Simulation summary

Ga2S2Se (P-3m1) by DFT-PBE => computed band gap 0.0 eV
indium phosphide (InP) by hybrid DFT (HSE06) => computed band gap 1.2 eV [lab value: band gap 1.34 eV (zinc blende, 300 K)]
Cr6FeNi (Pm-3) by DFT (r2SCAN) => computed band gap 0.0 eV
thallium manganese fluoride (TlMnF3) (Pm-3m), [001] axis strained by +2.25%, remaining dimensions unchanged by r²SCANh => computed band gap 3.9 eV